Calculations on Lu2Cu2SrPbSe6 (Amm2) with DFT (r2SCAN) yield a formation enthalpy of -1.5 eV/atom.
With hybrid DFT (HSE06), we obtain for GdSbO4 (P2/c) a formation enthalpy of -2.4 eV/atom.
Calculations on Ga<sub>2</sub>Te<sub>2</sub>S<sub>3</sub> (C2/m) with DFT (LDA) yield a formation enthalpy of -0.4 eV/atom.
With SevenNet-l3i5 (machine-learned potential), we obtain for YPt2Al (R-3m) a formation enthalpy of -1.2 eV/atom.